Calculated properties

amorphous InZnO_x (In/Zn = 1/5), Zn atom (bonded to 5 O; to 4 O without the defect; 2.57 Å from the defect) at interstitial H (charge +1; as a hydroxyl; nearest metals Zn at 2.2 Å, Zn at 2.4 Å, Zn at 2.6 Å, Zn at 2.7 Å and In at 2.8 Å) by HSE06 on r2SCAN geometries (remark: such values missed their lab check; a learned potential made the glass) → ⁶⁷Zn NMR quadrupolar coupling parameter C_Q -16.4 MHz
amorphous SiOₓ with x = 1.75 (modelled as Si40O70), one HF molecule, at one cell's lowest site, centred 2.54 Å from the nearest atom of the undisturbed glass, closest contact H to O 1.63 Å, at rest by r2SCAN+rVV10 (remark: the glass is a bond-switching model) → harmonic vibrational frequency of the guest's highest mode with the glass atoms frozen 3430 1/cm, 2nd highest harmonic vibrational wavenumber of the guest in the rigid glass 840 1/cm, ω<sub>harm</sub> of the guest (3rd highest mode, fixed host) 630 1/cm, ω<sub>harm</sub> of the guest (4th highest mode, fixed host) 230 1/cm, ω<sub>harm</sub> of the guest (5th highest mode, fixed host) 130 1/cm, ω<sub>harm</sub> of the guest (6th highest mode, fixed host) 100 1/cm
amorphous GaZnO_x (Ga/Zn = 2/1), Ga atom (bonded to 5 O; 4.00 Å from the defect) at an O vacancy holding one H (charge +1; as H on metal; the missing O was bonded to 3 Ga; nearest metals Ga at 1.6 Å, Ga at 2.7 Å, Ga at 3.2 Å, Ga at 3.4 Å and Zn at 3.4 Å) by LAK on r2SCAN geometries (remark: such values missed their lab check; a learned potential made the glass; the sign means little, as η is near 1) → C_Q(⁷¹Ga) -4.8 MHz
near-interfacial C_i defect in the Al<sub>2</sub>O<sub>3</sub>-on-4H-SiC(0001) structure, 0.7 Å into the amorphous Al2O3 from interface 1, the Si face, (0001), of 4H-SiC against Al2O3, bonded to 1 C + 3 Si at charge +2, bonded to 4 Si at charge -2 by TASK (remark: one site in one model; includes a wider rearrangement of the stack; the defect moves or rebonds away from this site; its depth differs with its charge; the same calculation in HSE06 missed its lab check) → U_eff (q = +1) -1.79 eV
surface reaction HCOOH_ads → COOH_ads + H_ads on Mo(321) with 9.0 × 10¹⁴ cm⁻² of preadsorbed CO, A = 1.11 nm² by harmonic transition-state theory on RPBE//rev-vdW-DF2 (remark: the surface itself rearranges; the layer has a lower arrangement that the search missed; the layer rearranges into a higher form than its reference, and a lower one may exist; the search may have missed a lower arrangement of the layer) → log10 of the rate constant of the forward reaction in s⁻¹ at 200 °C 9.6, log10 of the rate constant of the forward reaction in s⁻¹ at 300 °C 10.1, log10 of the rate constant of the forward reaction in s⁻¹ at 400 °C 10.5
gas-phase dissociative electron attachment e⁻ + S(NMe2)2 → S(NMe2)⁻ + NMe2 by B2GP-PLYP-D3(BJ)//ωB97X-D3(BJ) (remark: not checked against measurements) → thermochemical onset at 0 K 0.90 eV
WSe<sub>2</sub>, lattice Se atom given an initial recoil energy, 2H stacking, CN = 3 (W), 150-atom cell, 0 K, cell parameters from r2SCAN+rVV10, launched about 3° from a bond line but away from the bonded atom, 98° off the nearest bond, 133° to c, miss distance 2.3 Å from the Se atom 3.0 Å in front by r2SCAN molecular dynamics (remark: not checked against measurements) → stored energy of the relaxed damage for a recoil energy of 10.9 eV 6.85 eV, stored energy of the relaxed damage for a recoil energy of 11.9 eV 6.84 eV
near-interface B–H complex (B on the Si site) in Si<sub>3</sub>N<sub>4</sub>/Si(001), d<sub>int</sub> = 9.3 Å (in Si, from interface #1) by HISS (remark: one site in one model; one charge is only metastable; the same calculation in HSE06 missed its lab check) → thermodynamic transition level ε(0/-1) relative to the Si valence band maximum 1.58 eV
ZnF<sub>2</sub>(110) with a single ZnF<sub>2</sub> unit added, ligand transfer F* + AlCl(CH3)2 → CH3* + AlFCl(CH3), which hands CH3 to the added Zn atom (originally bonded to 5 F), cell area 1.65 nm² by HSE06-D3(BJ)//r2SCAN+rVV10 (remark: not checked against measurements) → ΔE<sub>ads</sub> before reaction (negative if bound) -2.32 eV
SiH3N(CH3)2 adsorbed on Si-terminated MnP-type RhSi(011) (axes b < a < c) precovered with 3.8 N(CH3)2 per nm², 1.58 nm² cell by rev-vdW-DF2 (remark: an adsorbed state may be short-lived; it may split as it lands) → Bader charge on the adsorbate (net) -0.01 e, ΔΦ (after minus before adsorption) 0.04 eV, highest harmonic wavenumber of the adsorbate 3006 1/cm
bixbyite In<sub>2</sub>O<sub>3</sub> (space group Ia-3, no. 206), Zr<sub>In</sub>–Zn<sub>In</sub> center, charge 0, on the In site with 6 O at 2.18 Å and the In site with 6 O at 2.13 to 2.23 Å, atom: Zr with 6 O at 2.04 to 2.21 Å, part of the defect by HSE06 ΔSCF on r2SCAN geometries (remark: such values missed their lab check, which had only other elements) → Zr 3d BE shift referenced to the zirconium-on-indium defect with charge +1 -0.48 eV
TiN (space group Fm-3m, no. 225), one C atom captured by the Ti monovacancy, C coordinated to 1 N, host N in off-lattice positions by RPBE on rescaled r2SCAN geometries (remark: not checked against measurements) → E<sub>b</sub> of interstitial C to the vacancy (no ZPE, E<sub>b</sub> > 0 for attraction) 1.10 eV, zero-point-corrected vacancy binding energy E<sub>bind</sub> of interstitial C (ZPE from r2SCAN, positive when binding is favorable) 1.07 eV
monoclinic HfO2 (space group P21/c), Nb on Hf's site next to interstitial H, net spin 1 μB at charge -1 and 2 μB at charge -2, in a metastable form at charge -1 by r²SCAN (remark: the pair isn't bound at some charges; such energies were too low in their lab check) → vertical optical transition energy for electron ionization at q = -2 1.50 eV
bare Ir(111) substrate, ordered monolayer of the amine C4H11N (R-NH2 → RNH2*, R = butyl), 3.93 molecules/nm², 1 per cell by BEEF-vdW on rev-vdW-DF2 geometries (remark: not checked against measurements; a thicker slab probably binds a little more strongly) → average reaction energy per adsorbate (uncoated surface and gas as reference, negative = favourable) -0.90 eV
Al_Hf defect near the interface between amorphous HfO<sub>2</sub> and the amorphous SiO<sub>2</sub> beneath it, at a depth of 0.2 Å in amorphous HfO<sub>2</sub> from interface 2, 7-fold coordinated by O by HSE06 (remark: one site in one model; the glass itself may hold the carrier; not converged with the cell's size; this method missed its lab check) → E(0/-1) − E<sub>V</sub>, with E<sub>V</sub> of amorphous HfO<sub>2</sub> 0.81 eV, thermodynamic transition level (0/-1), energy below the conduction band minimum of amorphous HfO<sub>2</sub> 4.74 eV, E(0/-1) − E<sub>V</sub>, with E<sub>V</sub> of amorphous SiO<sub>2</sub> 1.28 eV, thermodynamic transition level (0/-1), energy below the conduction band minimum of amorphous SiO<sub>2</sub> 6.20 eV
amorphous Ga-Zn oxide (Ga:Zn = 1:2), O atom (bonded to 4 Zn; 1.95 Å from the defect) at an O vacancy (charge +2; the missing O was bonded to 1 Ga and 2 Zn; nearest metals Zn at 2.1 Å, Zn at 2.1 Å, Ga at 2.5 Å, Zn at 2.9 Å and Zn at 3.3 Å) by r²SCAN (remark: such values missed their lab check; a learned potential made the glass; includes a lasting rearrangement of the glass) → ¹⁷O quadrupolar coupling constant C_Q -1.96 MHz, quadrupolar asymmetry 0.32
hydroxylated α-Al2O3(0001), with 15.3 bridging OH per nm², reaction O-H* + Mg(EtCp)2 → O-Mg(EtCp)* + EtCpH (first ligand exchange), 1.37 nm² cell by RPBE//r2SCAN+rVV10 (remark: not checked against measurements) → reaction energy from separated reactants to separated products -0.68 eV, ΔE<sub>rxn</sub> (separated reactants → separated products, best site found) -0.52 eV, net energy change for adsorption plus surface reaction, starting from separated reactants and excluding product desorption -0.03 eV, energy required to desorb the gaseous product -0.65 eV
monoclinic Ga<sub>2</sub>O<sub>3</sub>, Zr<sub>Ga</sub>–C<sub>O</sub> center, global-minimum configuration found for each charge state by DD-r2SCAN (remark: the pair may not be bound; its two charges lie on unlike sites or axes; not checked against measurements) → (-1/+1) CTL above the VBM 3.97 eV, pressure derivative of the (+1/-1) level position above the valence-band maximum 18 meV/GPa, pressure dependence of the (+1/-1) level depth below E<sub>C</sub>, d(E<sub>C</sub> − E<sub>T</sub>)/dP 26 meV/GPa
oxidation of the In–As bond in the InAs cluster model In(OH)<sub>2</sub>(H<sub>2</sub>O)-AsH<sub>2</sub> by H<sub>2</sub>O<sub>2</sub> in aqueous solution, without extra explicit H₂O, c(etchant) = 1 mol/L, stepwise oxidation route by ωB97M-V/SMD//B3LYP-D4 (remark: this method missed its lab check; includes the metal's uptake of water; the metal may hold too few waters) → Gibbs free energy change from the separated reactants to the product complex at 25 °C -258.6 kJ/mol
MnCl2(10-14), reaction Mn(SMe2)* + 2 Cl* → Mn vacancy + MnCl2(SMe2)(g) at a top Mn atom (originally bonded to 5 Cl), 1.58 nm² cell by rev-vdW-DF2//r2SCAN+rVV10 (remark: not checked against measurements) → E<sub>des</sub> of the etch product 2.34 eV
gaseous RuBr2(CO)2, name: dibromodicarbonylruthenium by binary-encounter-Bethe (BEB) theory on G0W0 levels//ωB97X-D3(BJ) (remark: not checked against measurements) → Maxwellian electron-impact ionization rate coefficient at T<sub>e</sub> = 2 eV 6.8e-16 m³/s, Maxwellian electron-impact ionization rate coefficient at T<sub>e</sub> = 3 eV 5.1e-15 m³/s, Maxwellian electron-impact ionization rate coefficient at T<sub>e</sub> = 5 eV 3.1e-14 m³/s, Maxwellian electron-impact ionization rate coefficient at T<sub>e</sub> = 10 eV 1.5e-13 m³/s
interstitial Ti inside the layer in free-standing monolayer TiS3 by HSE06 (remark: the same atoms are lower as another defect; such sites, shapes and spins missed their lab check) → net spin magnetic moment (q = +2) 0.0 Bohr magnetons
amorphous In-Ga-Zn oxide (In:Ga:Zn = 1:2:1), O atom (bonded to 2 In and 1 Zn; 3.03 Å from the defect) at an O vacancy (charge +2; the missing O was bonded to 2 In, 1 Ga and 1 Zn; nearest metals In at 2.3 Å, In at 2.5 Å, Ga at 2.5 Å, Zn at 2.5 Å and In at 3.3 Å) by HSE06 on r2SCAN geometries (remark: such values missed their lab check; a learned potential made the glass) → ¹⁷O quadrupolar coupling constant C_Q 5.42 MHz
abstraction reaction Zn(CH<sub>3</sub>)<sub>2</sub> + O → Zn(CH<sub>2</sub>)(CH<sub>3</sub>) + OH in the gas phase by CCSD(T)//ωB97X-D3(BJ) → molar reaction enthalpy Δ<sub>r</sub>H at T = 298 K -5.7 kJ/mol
the gas-phase ion-pair formation e⁻ + SiMe3(hfac) → SiMe3⁺ + hfac⁻ + e⁻, hfac: hexafluoroacetylacetonato by PBE0-D3(BJ)//ωB97X-D3(BJ) (remark: not checked against measurements) → thermochemical onset at 0 K 6.66 eV
4H-SiC, point defect Ca<sub>C</sub>, 4H host, Ca at a hexagonal C site (off-site relaxed), charge +3, 1 unpaired electron, without free-carrier scattering, averaged over all directions by HSE06 (partly with r2SCAN force constants) + T-matrix and Boltzmann transport (remark: the same calculation in r2SCAN missed its lab check on dopants that give free carriers; the defect's scattering is probably a little low; leaves out scattering by the defect's spin or reorientation; may not be converged in the phonon mesh; rough, as it's largely extrapolated to long waves; rough, as its electronic state depends on the k-points) → k<sub>L</sub> (300 K, defect conc. 1e21 cm⁻³) 38.6 W/mK
(101) face of alpha-cristobalite SiO<sub>2</sub> carrying 4.9 hydroxyls per square nanometre as single silanols, Sb atom (in C2H6OSSb; bonded to O and S, and to O of the surface) of the adsorbed product of the step O-Sb(OEt)2* + H2S → O-Sb(OEt)(SH)* + EtOH (earlier: Sb(OEt)3 binds at O-H and loses OEt as EtOH), areal coverage of 0.61 per square nanometer by HSE06 ΔSCF on r2SCAN+rVV10 geometries (remark: its lab check passed, but had no case like this; its calibration, in a metal, may not carry over; the product may have lower forms; less sure, as electrons probably drifted into a level that the hole pulls down) → BE(Sb 3d5/2) relative to E<sub>vac</sub> of the surface prior to adsorption (single-line experimental calibration) 536.34 eV
amorphous 3:1:1 indium-gallium-zinc oxide, O atom (bonded to 2 In and 2 Zn; 3.18 Å from the defect) at interstitial H (charge -1; as a hydroxyl; nearest metals Zn at 2.5 Å, Ga at 2.7 Å, In at 2.7 Å, Zn at 2.7 Å and In at 2.9 Å) by r²SCAN (remark: such values missed their lab check; a learned potential made the glass; it may ionize in a larger cell; metals trap two of the electrons, and in HSE06 such forms are almost never as stable as charge +1; the sign means little, as η is near 1) → ¹⁷O quadrupolar coupling constant C_Q 1.40 MHz, quadrupolar asymmetry 0.95
gaseous SiPh(OMe), name: methoxo(phenyl)silicon by binary-encounter-Bethe (BEB) theory on G0W0 levels//ωB97X-D3(BJ) (remark: not checked against measurements) → total electron ionization cross section at 70 eV 22.5 Å², total electron ionization cross section at 100 eV 21.7 Å², total electron ionization cross section at 200 eV 17.0 Å², total electron ionization cross section at 500 eV 9.89 Å², total electron ionization cross section at 1000 eV 5.97 Å²
reaction Al(CH3CH(CH2)CH3)3I* + Cu* → Al(CH3CH(CH2)CH3)2I* + Cu(CH3CH(CH2)CH3)* on Al/Cu-terminated θ-CuAl2(101) by rev-vdW-DF2 (remark: this method missed its lab check) → barrier height from the separately adsorbed reactants 0.72 eV
amorphous InZnO_x (In/Zn = 1/2), In atom (bonded to 6 O; 3.64 Å from the defect) at interstitial H (charge +1; as a hydroxyl; nearest metals Zn at 2.4 Å, Zn at 2.5 Å, Zn at 2.6 Å, Zn at 2.7 Å and In at 2.7 Å) by r²SCAN (remark: such values missed their lab check, which had only other elements; a learned potential made the glass) → quadrupole coupling constant C_Q of ¹¹⁵In 96 MHz, quadrupolar asymmetry 0.54
CH3 adsorbed on Si-terminated tetragonal MoSi2(112) precovered with 3.6 (Cp) per nm², 1.65 nm² cell by optB88-vdW//rev-vdW-DF2 (remark: the same calculation in rev-vdW-DF2 missed its lab check on clean surfaces; the search may have missed a lower arrangement of the layer; the clean surface's cell may differ in width) → ΔΔE_ads vs. clean surface (positive = weaker binding) 0.50 eV